Within GGA-PBEsol, the (110) surface of CoRb2O3 (space group Cmce) (7.8 Å slab) (remark: not the ground state) is found to have an ionization potential (IP) of 3.34 eV.
Within GGA-PBEsol, the (110) surface of LiTaCoGa (space group F-43m) (10.3 Å film) is found to have a calculated band gap E_g of 0.00 eV.
BSiGeAs (space group P-4) was studied in PET-OMat-S (machine-learned potential), where its mean atomic volume equals 17.4 A^3/atom.
Within OFR2, the point defect Al_Zn (12-fold site) in Zn3Hf3N (space group Fd-3m) (1 out of 12) (remark: doubtful: it includes the strain energy of another functional's geometry) is found to have a substitutional energy of -0.33 eV.
The point defect Bi_Ca in CaCsHF2 (space group P4/mmm) (1 out of 6) was studied in HSE (remark: doubtful), where its calculated widest DOS gap near the Fermi level E_F equals 1.696 eV.
Au2SrSiTe3Se (space group P1) was studied in r²SCAN, where its bulk elastic modulus equals 23 GPa.
MoNb2TaAs8 (space group Pm) was studied in GGA-PBEsol, where its heat of formation equals -0.50 eV atom⁻¹.
Within PET-MAD-S 1.6 (machine-learned potential), Ga3NPSb (space group P3m1) is found to have a bulk elastic modulus of 76 GPa.
When NiCoFeMn (Fm-3m) is measured, the Poisson's ratio is 0.22 (polycrystal). NiCoFeMn (space group I-4m2) was studied in GGA-PBEsol, where its C13 equals 191.3 GPa, its C33 equals 400.3 GPa, its C44 equals 186.9 GPa, its highest spin moment of any atom equals 1.912 Bohr magnetons and its polycrystalline Poisson's ratio ν (Hill average) equals 0.264.
The point defect Cr_Fe in FeB4 (space group Pnnm) (1 out of 8) was studied in optB88-vdW, where its electronic density of states near the Fermi level (within about 0.4 eV) equals 0.335 states/eV per atom.
Within r²SCAN, SnIn4Te5 (space group I4/mmm) is found to have an electronic density of states near the Fermi level (within about 0.2 eV) of 0.482 states/eV per atom.
MoV2Nb8 (space group C2/m) was studied in r2SCAN+D3(BJ), where its mean atomic volume equals 16.6 A^3/atom.
Within HISS, the (001) surface of PdGeBi (space group C2/m) (15.0 Å film) (remark: doubtful) is found to have a work function of 4.25 eV.
The (010) surface of SrScCuTe3 (space group P21/m) (4.2 Å film) was studied in DFT-LDA (remark: doubtful: it includes the strain energy of another functional's geometry), where its E_surf equals 0.49 J/m².
Within PET-OMat-S (machine-learned potential), Bi2Pt2HfMg (space group I-42d) is found to have a heat of formation of -0.62 eV atom⁻¹.
The (110) surface of ZnRu5Nb4 (space group P4/mmm) (4.4 Å slab) was studied in r²SCAN, where its average distance from each atom to its closest neighbor equals 2.509 Å, its film thickness (nucleus to nucleus) equals 2.548 Å and its shortest interatomic contact equals 2.441 Å.
Within GGA-PBEsol, the (110) surface of rock-salt GaTe (space group Fm-3m) (4.1 Å film) is found to have a work function of 4.83 eV.
The point defect B_Ge (site 2 of 3) in ordered Sn0.25Ge0.75Te (space group Pm) (1 out of 12) was studied in HSE, where its calculated HOMO-LUMO energy gap ΔE_HL equals 0.131 eV, its net magnetic moment of the simulation cell (spin only) equals 1 Bohr magnetons and its highest spin moment of any atom equals 0.343 Bohr magnetons.
The point defect Cr_V in MoVO5 (space group P4/n) (1 out of 4) was studied in r2SCAN+rVV10 (remark: doubtful: the run may have ended in a false, metastable or unconverged electronic or spin state), where its highest spin moment of any atom equals 1.634 Bohr magnetons.
Within r²SCAN, the point defect Cl_Se in SnCdCu2S2Se2 (space group Fmm2) (1 out of 8) is found to have a lattice parameter along the a axis of 7.994 Å, a b-axis length of 7.931 Å, a cell length c of 11.49 Å, a mean distance between the dopant and its 4 nearest neighbours of 2.669 Å and a relative variation of the volume per atom of -0.268 %.
Within MS1, ZrSnPtSe6 (space group Cm) is found to have a conduction-band effective mass of 0.76 m_0.
Within HSE, a neutral Mg vacancy in Mg3Ir2PtIn3 (space group P-62m) (27-atom cell, from the pure elements) (remark: doubtful: it includes the strain energy of another functional's geometry) is found to have a defect formation energy of 1.70 eV.
Ti substituting for Ta (next to 7 Al, 5 Cu, 1 Ta and 3 W) in Ta3WCu4Al4 (space group Cm) (1 in 9) was studied in r²SCAN, where its electronic density of states near the Fermi level (within about 0.4 eV) equals 0.430 states/eV per atom.
ordered CdS0.8Se0.2 (space group I-4) was studied in SevenNet-0+D3(BJ) (machine-learned potential), where its heat of formation equals -0.65 eV atom⁻¹.